DFT-r2SCAN predicts that TaS2 (tantalum disulphide) (space group No. 12) has a spectral bandwidth of optical hyperbolicity of 0.18 eV, a chroma C* of 19, a L* value of 69, an a* (+ red, − green) of 2, a CIELAB yellow-blue coordinate b* of 19 and a flat-surface solar absorptance of 55 %.

DFT-r2SCAN predicts that ScMg6AlB4 (space group P-6m2) has a spectral bandwidth of optical hyperbolicity of 0.00 eV, a chroma C* of 3, a L* value of 91, an a* (+ red, − green) of 0.00, a CIELAB yellow-blue coordinate b* of 3 and a minimum principal-axis plasma energy ħω_p,min of 3.11 eV.

DFT-r2SCAN predicts that PtSbS (space group No. 198) has a spectral bandwidth of optical hyperbolicity of 0.00 eV, a chroma C* of 5, a L* value of 69, an a* (+ red, − green) of -5, a CIELAB yellow-blue coordinate b* of -2 and a minimum principal-axis plasma energy ħω_p,min of 2.65 eV.

DFT-r2SCAN predicts that SnIn2Pd9 (space group No. 123) has a spectral bandwidth of optical hyperbolicity of 0.00 eV, a chroma C* of 4, a L* value of 85, an a* (+ red, − green) of 1, a CIELAB yellow-blue coordinate b* of 4 and a minimum principal-axis plasma energy ħω_p,min of 4.07 eV.

r2SCAN+rVV10 predicts that Al2Ir2Mg (space group No. 139) has a spectral bandwidth of optical hyperbolicity of 0.00 eV, a chroma C* of 3, a L* value of 73, an a* (+ red, − green) of -1, a CIELAB yellow-blue coordinate b* of -3 and a minimum principal-axis plasma energy ħω_p,min of 1.32 eV.

DFT-r2SCAN gives AlCaSi3 (space group No. 156) a spectral bandwidth of optical hyperbolicity of 0.36 eV, a chroma C* of 3, a L* value of 73, an a* (+ red, − green) of 2, a CIELAB yellow-blue coordinate b* of -2 and a minimum principal-axis plasma energy ħω_p,min of 2.09 eV.

DFT-r2SCAN predicts that InNbS2 (space group P-6m2) has a spectral bandwidth of optical hyperbolicity of 0.28 eV, a chroma C* of 6, a L* value of 67, an a* (+ red, − green) of 4, a CIELAB yellow-blue coordinate b* of -3 and a minimum principal-axis plasma energy ħω_p,min of 2.64 eV.

DFT-r2SCAN gives Cu2Y (space group No. 191) a spectral bandwidth of optical hyperbolicity of 0.00 eV, a chroma C* of 27, a L* value of 87, an a* (+ red, − green) of 2, a CIELAB yellow-blue coordinate b* of 27 and a minimum principal-axis plasma energy ħω_p,min of 4.57 eV.